Q: What does AM05 give for ZnNa2SiSe4 (I-4) (4 GPa)?
A: The hole effective mass (harmonic mean over directions) is 0.474 m_0.

Task: estimate the r2SCAN+rVV10 result for CH3N3O2S (P-1) (+3% uniaxial deformation along [001], cell otherwise fixed).
Answer: hole effective mass (harmonic mean over directions) 5.309 m_0, energy relative to the unstrained structure 0.584 meV per atom and longitudinal stress in uniaxial tension (+) or compression (−) 0.512 GPa

Task: estimate the BLYP+D3 result for K3SbO4 (P-43n) (-4.5% (001) biaxial strain, out-of-plane dimension fixed) (remark: doubtful).
Answer: hole effective mass (harmonic mean over directions) 4.956 m_0

Task: estimate the N12 result for Lu2ScAlO6 (C2/m) (+3% uniaxial strain along [010], other dimensions held).
Answer: hole effective mass (harmonic mean over directions) 1.344 m_0

Task: estimate the GGA-PBEsol result for Na2SeO4 (Cmcm) (-1.5% uniaxial strain along [010]).
Answer: hole effective mass (harmonic mean over directions) 3.232 m_0, energy relative to the unstrained structure 0.746 meV per atom and longitudinal stress in uniaxial tension (+) or compression (−) -1.002 GPa

Q: What does LDA give for CdCa2O3 (P-3m1) (lattice fixed to that of Ca2MgO3)?
A: The hole effective mass (harmonic mean over directions) is 0.753 m_0.

Task: estimate the SCAN result for Rb2TeO2F4 (I4/m) (remark: doubtful).
Answer: hole effective mass (harmonic mean over directions) 5.761 m_0

Task: estimate the LDA result for CaOF (C2/m) (remark: doubtful).
Answer: hole effective mass (harmonic mean over directions) 8.030 m_0

Q: What does r2SCAN+D3(BJ) give for C22H12S2 (P21) (at 6 GPa)?
A: The hole effective mass (harmonic mean over directions) is 1.652 m_0.

Task: estimate the r²SCAN result for NaKPH (P3m1) (uniaxially strained by +1.5% along [11-20]).
Answer: hole effective mass (harmonic mean over directions) 1.165 m_0, energy relative to the unstrained structure 0.631 meV per atom and longitudinal stress in uniaxial tension (+) or compression (−) 0.586 GPa

Q: What does r²SCAN give for CaHfPb2O6 (P4mm) (remark: doubtful)?
A: The hole effective mass (harmonic mean over directions) is 1.714 m_0.

Q: What does vdW-DF2 give for C12H4I4Te2S4 (P-1) (remark: doubtful)?
A: The hole effective mass (harmonic mean over directions) is 2.570 m_0.

Q: What does r²SCAN give for NaCu7O4 (C2/m) (remark: doubtful)?
A: The hole effective mass (harmonic mean over directions) is 0.876 m_0.

Task: estimate the rVV10 result for C2Cl4N3As (Cmcm) (on the lattice of C2Cl4N3P) (remark: doubtful).
Answer: hole effective mass (harmonic mean over directions) 1.624 m_0

Task: estimate the LAK result for CuAg2PO4 (P1) (+1.6% uniaxial deformation along [001], cell otherwise fixed).
Answer: hole effective mass (harmonic mean over directions) 2.900 m_0

Task: estimate the TPSS result for B8 MgTe.
Answer: hole effective mass (harmonic mean over directions) 0.330 m_0